Computed values

Crystal	Case	Method	Remark	q_Bader(attacked Zr) [e]	Bader charge q(O) of the leaving atom [e]
amorphous ZrO2	reaction Zr-O + HCl → Zr-Cl + H-O of one molecule with one Zr-O bond, at one 2.02 Å bond picked as typical, with the attacked Zr bonded to 7 O, and the leaving O to 3 Zr at angles of 107° and 145° to the bond, before the molecule comes	r2SCAN+rVV10	a learned potential made the glass	2.66	-1.30